Simulation summary

HSE run on beta-Si3N4 in P63/m, Ir on Si's site, charge -1, spin 1, about Cs symmetry, nucleus: Si with 4 N at 1.66 to 1.75 Å, 3.06 Å from the atom with the most spin, mean of 2 alike (remark: the ground state is unsure; the isotropic part lacks core polarization) finished: principal ²⁹Si hyperfine value (smallest in size) = -10.2 MHz, principal ²⁹Si hyperfine value (middle in size) = -11.3 MHz, principal ²⁹Si hyperfine value (largest in size) = -13.0 MHz
HSE run on diamond cubic Si in Fd-3m, Se on Si's site next to interstitial Ni, charge +1, spin 1/2, about Cs symmetry, nucleus: Si with 1 Ni at 2.31 Å, 3 Si at 2.34 to 2.36 Å and 1 Se at 2.68 Å, 4.21 Å from the atom with the most spin, mean of 2 alike (remark: probably depends on the cell's size; the isotropic part lacks core polarization) finished: principal ²⁹Si hyperfine value (smallest in size) = -5.62 MHz, principal ²⁹Si hyperfine value (middle in size) = -6.16 MHz, principal ²⁹Si hyperfine value (largest in size) = -37.4 MHz
HSE run on zinc-blende Si0.5Ge0.5, Cd dopant on a Si site, an ordered alloy, charge 0, spin 1, about C3v symmetry, nucleus: Si with 4 Ge at 2.38 to 2.41 Å, 2.38 Å from the atom with the most spin, mean of 6 alike (remark: the ground state is unsure; probably depends on the cell's size; the isotropic part lacks core polarization) finished: principal ²⁹Si hyperfine value (smallest in size) = 1.81 MHz, principal ²⁹Si hyperfine value (middle in size) = 2.32 MHz, principal ²⁹Si hyperfine value (largest in size) = -4.00 MHz
HSE run on 4H-CSi, complex formed by C on the Si site and a Cl dopant on a C site, 4H polytype, charge +2, spin 1/2, on the hexagonal site of Si and the quasi-cubic site of C, about Cs symmetry, nucleus: Si with 4 C at 1.87 to 1.91 Å, 2.61 Å from the atom with the most spin, mean of 2 alike (remark: the isotropic part lacks core polarization) finished: principal ²⁹Si hyperfine value (smallest in size) = -51.9 MHz, principal ²⁹Si hyperfine value (middle in size) = -53.5 MHz, principal ²⁹Si hyperfine value (largest in size) = -63.1 MHz
HSE run on hafnon (HfO4Si), complex formed by a Ti dopant on a Hf site and an O vacancy, charge +1, spin 1/2, about Cs symmetry, nucleus: Si with 4 O at 1.62 to 1.63 Å, 3.46 Å from the atom with the most spin (remark: the isotropic part lacks core polarization) finished: principal ²⁹Si hyperfine value (smallest in size) = -4.84 MHz, principal ²⁹Si hyperfine value (middle in size) = -4.93 MHz, principal ²⁹Si hyperfine value (largest in size) = -6.92 MHz
HSE run on α-quartz O2Si in P3221, complex formed by a Ga dopant on a Si site and a Zr dopant on a Si site, charge 0, spin 1/2, about C1 symmetry, nucleus: Si with 4 O at 1.60 to 1.62 Å, 4.84 Å from the atom with the most spin (remark: HSE06, which gave the structure, may spread the hole too far; the isotropic part lacks core polarization) finished: principal ²⁹Si hyperfine value (smallest in size) = 0.36 MHz, principal ²⁹Si hyperfine value (middle in size) = 0.72 MHz, principal ²⁹Si hyperfine value (largest in size) = 0.79 MHz